We ran r2SCAN ΔSCF on r2SCAN+rVV10 geometries on an O atom (in C6H18N3O3Sn; bonded to O and C; accepting an H bond from O) of the adsorbed product of the step O-Sn(NMe2)3* + O3 → O-Sn(NMe2)2(NMeCH2-OOOH)* (earlier: Sn(NMe2)4 binds at O-H and loses NMe2 as HNMe2) on α-cristobalite SiO2(101) surface with 4.9 single silanol groups per nm² (at a coverage of 0.61/nm²) (remark: its lab check passed, but had no case like this; the product may have lower forms) and found that its initial-state part of the O 1s shift (relative to the substrate's own line) is 2.05 eV. We ran r²SCAN on an O atom (bonded to 2 In and 1 Zn; 3.22 Å from the defect) at an O vacancy holding one H (charge +1; as H on metal; the missing O was bonded to 3 In; nearest metals In at 1.8 Å, In at 2.2 Å, In at 2.3 Å, In at 3.2 Å and In at 3.6 Å) in amorphous In-Ga-Zn oxide (In:Ga:Zn = 10:1:1) (remark: such values missed their lab check; a learned potential made the glass) and found that its quadrupole coupling C_Q of ¹⁷O is 4.23 MHz and its field-gradient asymmetry η is 0.73. We ran B3LYP-D4/C-PCM on the second intermediate in the aqueous cleavage of the Si-Si bond of Si(OSiH3)2(SiH3)-SiH3 (a cluster model of silicon under its native oxide) by F⁻ (3 further explicit waters, etchant at 1 mol/L, associative path; at this point: with the bond broken and a new group on the center) and found that its Si-Si distance (bond to the leaving group) is 4.072 Å, its Si-F distance (new bond) is 1.627 Å and its angle between the new bond and the bond to the leaving group is 171 degrees. We ran r2SCAN+rVV10//rev-vdW-DF2 on the loss of one H atom from adsorbed CH3CH2C to the Ru(0001) surface, leaving CH3CHC* and H* (remark: not checked against measurements) and found that its reaction energy (each species adsorbed separately) is -0.27 eV. We ran GGA-PBEsol on polar orthorhombic (Pca21) ZrO2 with Sc on 6.25% of the cation sites and compensating vacancies on 1.56% of the O sites (stress-free, one quasi-random Zr30Sc2O63 cell, uniform polarization reversal with the polar and spacer layers swapping roles) (remark: not checked against measurements) and found that its switching barrier is 35.4 meV per formula unit, its energy of the reversed state relative to the start, with the dopants left in place is 13.9 meV per formula unit and its spontaneous polarization (half the charge switched along c) is 49.9 μC/cm². When an ordered monolayer of the alcohol C12H26O (R-OH → RO* + H*, R = dodecyl, H* on a surface anion) on WO3(001) (monoclinic, clean surface) is calculated with optB88-vdW on rev-vdW-DF2 geometries (remark: not checked against measurements; a small difference, which magnifies errors; at one density or more, protons moved, so the layer isn't quite the equation's product), the reaction energy per added molecule (on going from 1.84 to 3.69 per nm², negative if favourable) is -2.9 eV. When a fluorine–fluorine defect pair (F_O–F_i) in bixbyite indium oxide (space group Ia-3, #206) (charge state 0) is calculated with r²SCAN, the Bader charge of O (one atom 4.0 Å from the defect's centre) is -1.28 e, the Bader charge of O (one atom 5.1 Å from the defect's centre) is -1.28 e and the Bader charge of In (one atom 5.3 Å from the defect's centre) is 1.94 e. When a slab model of the orthorhombic Pca21 ZrO2 (101) surface (free-standing, 12 cation layers) (polar along c, 1×2 lateral cell, O²⁻ excess on the positive face and equal deficit on the negative face, each 1 per 74 Å²) is calculated with r2SCAN+rVV10 (remark: not checked against measurements), the change from the bulk in the spacing between cation layers 1 and 2 (counted from the polarization's positive face) is -19.3 %, the change from the bulk in the spacing between cation layers 2 and 3 (counted from the polarization's positive face) is 7.6 %, the change from the bulk in the spacing between cation layers 3 and 4 (counted from the polarization's positive face) is -1.8 %, the change from the bulk in the spacing between cation layers 4 and 5 (counted from the polarization's positive face) is 0.0 %, the change from the bulk in the spacing between cation layers 5 and 6 (counted from the polarization's positive face) is -0.2 % and the change from the bulk in the spacing between cation layers 6 and 7 (counted from the polarization's positive face) is 0.2 %. When the loss of one H atom from adsorbed HCO to the Mo(111) surface, leaving CO* and H* is calculated with rev-vdW-DF2, the C-H distance in the transition state (breaking bond) is 1.41 Å, the magnitude of the transition state's imaginary frequency (rigid slab) is 595 cm-1, the net Bader charge on the adsorbate in the transition state is -1.11 e and the zero-point correction to the forward barrier is -0.11 eV. When the reaction NiO(EtCp)* → NiO* + (EtCp)* on Ni(111) is calculated with harmonic transition-state theory on optB88-vdW//rev-vdW-DF2 (remark: the same calculation in rev-vdW-DF2 missed its lab check on barriers; the saddle has no imaginary mode on a rigid slab; close to its periodic image, so may depend on the cell's size; DFT didn't follow the whole path), the log10 of the forward rate constant in s⁻¹ (200 °C) is 6.4, the log10 of the forward rate constant in s⁻¹ (300 °C) is 7.4, the log10 of the forward rate constant in s⁻¹ (400 °C) is 8.1 and the log10 of the backward rate constant in s⁻¹ (300 °C, per site at unit coverages) is 10.0. When the reaction [C8H17O3P]H* + RuO4 → [C8H17O3P]ORuO2(OH)* at a full inhibitor layer of octylphosphonic acid (bound by OctPO3H2 + NH2* → PC8H18O3* + NH3; 4.3 per nm²) on a-Si3N4 surface bearing 4.3 NH2 groups and 4.3 NH groups per nm² (simulation cell cross-section 1.16 nm²) is calculated with rev-vdW-DF2//r2SCAN+rVV10 (remark: not checked against measurements; its edge-sharing tetrahedra may be unusually reactive; one patch of a glass that a learned potential made; the slab has a lower form), the transition-state energy (relative to the separated reactants) is 0.68 eV, the activation barrier (from the adsorbed state) is 0.97 eV and the reaction energy (from the separated reactants to the adsorbed products) is -1.19 eV. We ran HSE06 + Boltzmann transport with a constant mean free path on Re2P (space group Pnma, #62) (relaxed using the r2SCAN functional, b the shortest axis and c the longest) (remark: the same calculation in r2SCAN missed its lab check) and found that its ordinary weak-field Hall coefficient at 295 K (negative if electron-like) (field along a) is -1.56 ×10⁻¹⁰ m³/C, its ordinary weak-field Hall coefficient at 295 K (negative if electron-like) (field along b) is -1.72 ×10⁻¹⁰ m³/C, its ordinary weak-field Hall coefficient at 295 K (negative if electron-like) (field along c) is 0.609 ×10⁻¹⁰ m³/C and its ordinary weak-field Hall coefficient at 295 K (negative if electron-like) (averaged over directions) is -0.893 ×10⁻¹⁰ m³/C. When the reaction Ti(NH3)CpCl3* → Ti(NH2)CpCl3* + H* on N/Ti-terminated TiN(100) is calculated with harmonic transition-state theory on r2SCAN+rVV10//rev-vdW-DF2 (remark: the same calculation in rev-vdW-DF2 missed its lab check on barriers), the log10 of the forward rate constant in s⁻¹ (200 °C) is 8.1, the log10 of the forward rate constant in s⁻¹ (300 °C) is 8.8, the log10 of the forward rate constant in s⁻¹ (400 °C) is 9.3 and the log10 of the backward rate constant in s⁻¹ (300 °C, per site at unit coverages) is 3.0. We ran r²SCAN on an O atom (bonded to 2 In and 2 Zn; 3.32 Å from the defect) at interstitial H (charge -1; as a hydroxyl; nearest metals Ga at 2.4 Å, Ga at 2.5 Å, Zn at 2.8 Å, Ga at 2.9 Å and Ga at 3.1 Å) in amorphous InGaZnO4 (remark: not checked against measurements; a learned potential made the glass; metals trap two of the electrons, and in HSE06 such forms are almost never as stable as charge +1; without the cell's charged background, about 0.2 eV higher per unit of positive charge; with the core hole its sign may differ) and found that its initial-state O 1s binding-energy shift (relative to its element's mean in the defect-free film) is -0.54 eV and its initial-state O 1s binding-energy shift (relative to the same atom without the defect) is -0.03 eV. We ran LAK on r2SCAN geometries on an H atom (neighbours Ga at 1.68 Å (which has 3 O), Ga at 1.94 Å (4 O); nearest O at 2.46 and 2.60 Å) at an O vacancy holding one H (charge -1; as H on metal; the missing O was bonded to 3 Ga; nearest metals Ga at 1.9 Å, Ga at 1.9 Å, Ga at 2.3 Å, Zn at 3.2 Å and Ga at 3.3 Å) in amorphous Ga-Zn oxide (Ga:Zn = 2:1) (remark: such values missed their lab check, which had only other elements; a learned potential made the glass; metals trap two of the electrons, and in HSE06 such forms are almost never as stable as charge +1) and found that its quadrupole coupling C_Q of ²H is 0.059 MHz and its field-gradient asymmetry η is 0.17. When perovskite SrHfO3 with 2 Al for Hf and 1 O vacancy in 8 formula units (lowest arrangement found, stress-free, space group Amm2, pseudocubic axes a ≤ b ≤ c) is calculated with GGA-PBEsol (remark: not checked against measurements), the lattice constant a is 3.997 Å, the lattice constant b is 3.997 Å, the lattice constant c is 4.028 Å, the volume per formula unit is 64.36 Å³, the mean bond angle at the anions that join octahedra is 159.6 degrees and the largest deviation of a cell angle from 90° is 0.1 degrees. When anatase TiO2 with 1 Sc for Ti and 1 F for O in 8 formula units (lowest arrangement found, stress-free, space group Cmm2, the ideal anatase cell's axes a ≤ b, single domain at 0 K and fixed strain) is calculated with LDA (remark: the same calculation in r2SCAN+rVV10 missed its lab check), the mean static permittivity is 41.1, the static permittivity along a is 42.3, the static permittivity along b is 57.5 and the static permittivity along c is 23.3. We ran LC-ωPBE-D3(BJ)/SMD//B3LYP-D4 with no outer waters on the aqueous conversion of [In(C4H3O4)(OH)(H2O)4]⁺ (octahedral, singlet, ligand bound by 1 carboxyl O, protonated at carboxyl O) to [In(C4H3O4)(OH)(H2O)3]⁺ (octahedral, singlet, ligand bound by 2 carboxyl O, protonated at carboxyl O) (balanced by liquid water; ligand, in any protonation state: maleate) (remark: not checked against measurements) and found that its standard Gibbs energy change at 25 °C is -3.1 kJ/mol. When gaseous OsF3 (name: osmium trifluoride) is calculated with B2GP-PLYP-D3(BJ)//ωB97X-D3(BJ) (remark: not checked against measurements; includes a large, rough spin-orbit shift; not a one-electron transition, so may not be a spectrum's first strong band), the anion vertical detachment energy is 3.02 eV. We ran r2SCAN on r2SCAN+rVV10 geometries on tetragonal BaTiO3 with Mn replacing Ti at the 180° domain wall on (100) (coherently strained on SrTiO3, defect in the 0 charge state at (0.5, 0.5, 0.5) of the non-polar reference cell, areal defect density on the wall 1/65 Å⁻², flat-wall migration) (remark: not checked against measurements) and found that its barrier for the wall to step through the defect (easier direction) is 0.330 eV, its barrier for the wall to step through the defect (harder direction) is 0.330 eV, its highest overall climb for the wall to pass the defect (easier direction) is 0.330 eV, its highest overall climb for the wall to pass the defect (harder direction) is 0.330 eV and its barrier for the same area of wall without the defect is 0.312 eV. When gaseous Ti2(OiPr)6Cl2 in the saturated vapor over solid Ti2(OiPr)6Cl2 (crystal of discrete molecules, P43212, 4 f.u. per primitive cell) is calculated with PBE0-D4//rev-vdW-DF2 (remark: the same calculation in rev-vdW-DF2 missed its lab check on differences between like compounds; melting and decomposition are ignored; this method overstates metal-organics' vapor pressures, on average over tenfold; a very soft mode may overstate the entropy and pressure), the mole fraction (at the temperature where the vapor pressure is 1 Torr) is 2.7e-06. We ran rev-vdW-DF2 on the reaction Ni(EtCp)2* → Ni(cyclo[C(CHCH3)CHCHCHCH])(EtCp)* + H* on Ni/Si-terminated NiSi(111) (remark: this method puts whole depositions too far uphill) and found that its reaction energy (each species adsorbed separately) is -1.63 eV. We ran CCSD(T)//ωB97X-D3(BJ) on gas-phase TiCl2(NH2)2 fragmentation yielding TiCl2(NH2) and NH2 (remark: not checked against measurements; some of this molecule's thresholds have a large triples correction) and found that its bond dissociation energy at 0 K is 3.60 eV. We ran r²SCAN on substitutional platinum in germanium (remark: the spin is unsure) and found that its unpaired electrons (charge 0) is 0.0, its unpaired electrons (charge -1) is 1 and its local moment on the Pt atom (charge -1, in its PAW sphere) is 0.21 μB.